compound & space group & method & HSE06+SOC band gap of the bands used [eV] \\
\hline
ordered Ga$_{0.75}$Al$_{0.25}$Se & P6$_{3}$mc & r2SCAN's bands fitted to HSE06's (with spin-orbit coupling) & 1.80 \\